DFT results

Fe2PtPd (Pmmm) / LDA / average volume per atom 12.9 Å^3/atom
AlCuRu (F-43m), Zn_Al, 1 of 8 replaced / AM05 (remark: doubtful: the moment doesn't fit the electron count, so bands are partly filled on this k-mesh) / total spin magnetic moment of the cell 0.719 μB / max. atomic spin moment m_s 0.124 μB
Sr2AsF (P4/mmm), V_As^{0}, (001) biaxial strain ε = -3% (indexed on the ordered crystal's axes), 32 atoms per cell, elemental reference states / GGA-PBE (remark: doubtful: it includes the strain energy of another functional's geometry) / formation energy E_f 3.79 eV
anatase-type zirconia, (110) slab, 7.1 Å slab / GGA-PBE / ionization energy 5.86 eV